{"compound": "Ag2ScAlO4", "space_group": "P2/m", "method": "SCAN", "calculated smallest direct gap [eV]": 2.259}